Calculated properties

- SrCuNiP₂ (100) in I-4m2, 6.0 Å film: PBEsol+DMFT largest lasting magnetic moment of any d shell in the paramagnetic regime 0.110 Bohr magnetons, maximum instantaneous local moment of a d shell 0.976 Bohr magnetons, mass enhancement m*/m 1.167
- YNbSi (001) in I4/mmm, 15.5 Å film: PBEsol+DMFT largest lasting magnetic moment of any d shell in the paramagnetic regime 0.105 Bohr magnetons, maximum instantaneous local moment of a d shell 1.725 Bohr magnetons, mass enhancement m*/m 1.037